Simulation summary

ScRu (space group #166), neutral Ru vacancy, under +2% of biaxial strain in the (111) plane, 32-atom cell, Sc-rich by GGA-PBEsol → E_f 0.3 eV